Computed values

rev-vdW-DF2 gives the reaction Ru(cymene)(tmm)* + O* → Ru(cyclo[C(CH(CH3)2)CHCHC(CH2)CHCH])(tmm)* + OH* on Ru(0001) (cymene: p-cymene, tmm: trimethylenemethane) (remark: this method missed its lab check) an activation energy Ea (reference: reactants adsorbed separately) of 1.41 eV.

rev-vdW-DF2 gives the reaction Al(CH3)2* + MoOCl4* → Al(CH3)2Cl* + MoOCl3* on Mo(110) (remark: this method missed its lab check; the path may rise further; only an estimate, as no saddle converged; further bonds break past the saddle) an activation energy Ea (reference: reactants adsorbed separately) of 0.40 eV.

r2SCAN+rVV10//rev-vdW-DF2 predicts that the reaction CHCHCHCCHO* + O* → CCHCHCCHO* + OH* on Ir(111) (remark: the same calculation in rev-vdW-DF2 missed its lab check) has an activation energy Ea (reference: reactants adsorbed separately) of 1.54 eV.

rev-vdW-DF2 gives the reaction MoCp(NH)* + H* → Mo(NH)* + CpH* on Mo/N-terminated β-Mo2N(001) (remark: this method missed its lab check; the saddle is only one stage's, and another may be higher; the barrier may be too low, as DFT didn't follow the whole path; DFT didn't follow the whole path; the saddle is mainly another motion than the bond's breaking) an activation energy Ea (reference: reactants adsorbed separately) of 2.44 eV.

RPBE//rev-vdW-DF2 gives the reaction CHCHCH* + O* → CHCHC* + OH* on Rh(211) an activation energy Ea (reference: reactants adsorbed separately) of 1.21 eV.

r2SCAN+rVV10//rev-vdW-DF2 gives the reaction CH3C(CH3)O* + O* → CH3C(CH2)O* + OH* on the Cu(111) surface (remark: the same calculation in rev-vdW-DF2 missed its lab check; a lower minimum lies just before the saddle) an activation energy Ea (reference: reactants adsorbed separately) of 0.03 eV.

r2SCAN+rVV10//rev-vdW-DF2 gives the reaction Ta(CH3)3Cl2* + AlI2* → Ta(CH3)3Cl* + AlClI2* on Al-terminated Al3Ta(110) (remark: the same calculation in rev-vdW-DF2 missed its lab check; an adsorbed state has a lower form, perhaps behind a barrier; only an estimate, as no saddle converged) an activation energy Ea (reference: reactants adsorbed separately) of 0.33 eV.